DFT results

Task: estimate the PET-OMat-S (machine-learned potential) result for Co$_2$Mn$_4$SiGe in P-4m2 (remark: without LO-TO splitting).
Answer: highest Γ-point phonon frequency 334 cm^-1

Task: estimate the SevenNet-0 (machine-learned potential) result for GdCuO3 in R-3c (remark: without LO-TO splitting).
Answer: highest Γ-point phonon frequency 534 cm^-1